a-HfO$_{2}$ (6.7 OH/nm²), surface O atom (bonded to H and Hf, and to Si of the adsorbate; 0.1 Å below the adsorbate-free surface's top heavy atom; one of 2 alike) beside intact adsorbed SiI4, adsorbate coverage of 0.84 per nm² / r2SCAN+rVV10 (remark: one small patch, and a learned potential made the glass; at best metastable, as a reacted form is lower) / bond length O-H: 0.97 Å / bond length O-Hf: 2.24 Å / bond length O-Si (to the adsorbate): 1.78 Å
bare a-Al$_{2}$O$_{3}$, surface O atom (bonded to H and 2 Al; donating an H bond to O; 0.2 Å below the adsorbate-free surface's top heavy atom) beside reacted MeOH (split into CH3O (on Al) and H (on O)), adsorbate coverage of 0.90 per nm² / r2SCAN+rVV10 (remark: one small patch, and a learned potential made the glass; other products may be lower) / bond length O-H: 1.01 Å / shortest bond length O-Al: 1.80 Å / longest bond length O-Al: 1.86 Å / hydrogen-bond length from H to its acceptor (donated to O): 1.58 Å
In$_{2}$O$_{3}$(111) (bixbyite, hydroxylated, bridging OH: 3.4 nm⁻²), surface O atom (bonded to H and In, and to Hf of the adsorbate; 0.5 Å above the adsorbate-free surface's top heavy atom) beside reacted Hf(NMe2)4 (turned into C8H25HfN4 (with H from the slab, on In and O)), adsorbate coverage of 0.56 per nm² / r2SCAN+rVV10 (remark: other products may be lower) / bond length O-H: 0.96 Å / bond length O-In: 2.26 Å / bond length O-Hf (to the adsorbate): 2.22 Å